Computed values

- freestanding anatase (I41/amd) TiO2 (101) slab with 6 cation layers, p(2×1), clean surfaces, 1 Hf on Ti sites per 39 Å², dopants one cation layer below the surface: r2SCAN+rVV10 (remark: not checked against measurements) mean effective coordination number of Hf 5.9, mean bond length of Hf 2.043 Å, mean Bader charge of Hf 2.63 e, mean change in the bond vectors far from the dopants 0.01 Å